First-principles data

At the SevenNet-0+D3(BJ) (machine-learned potential) level, chalcopyrite ZnSiSb$_{2}$ shows a ΔH$_{f}$ of 0.11 eV atom⁻¹.